formula	symmetry	system	theory	remark	average electron effective mass [m0]
Li2Sr6SbAsO12	R-3	-0.8% biaxial strain in the (11-20) plane	r2SCAN+SOC	-	0.46
Si2GeO6	C2	+1.6% biaxial strain in the (001) plane	rev-vdW-DF2	-	0.52
GaAl3O6	Cm	+2% biaxial strain in the (100) plane, other dimensions held	PBE	-	0.33
GeSiO4	C2221	-	r2SCAN	-	0.51
tetragonal SrSnO3	I4/mcm	+2.25% uniaxial strain along [001]	PBEsol	-	0.29
SrSc2HfO6	Imm2	+1.5% biaxial strain in the (001) plane	PBE	-	1.44
Ge4SSe2Te	Pm	-	rev-vdW-DF2	doubtful	0.23
Ga2LuAlO6	R3	+2% uniaxial strain along [0001]	PBE	-	0.30